DFT results

## ordered Hf<sub>0.2</sub>Ti<sub>0.8</sub>N [I4/m], -4.5% biaxial strain in the (100) plane, other dimensions held
PET-OMat-S (machine-learned potential) results
energy relative to the unstrained cell: 98.11 meV/atom
mean in-plane stress, positive in tension: -38.91 GPa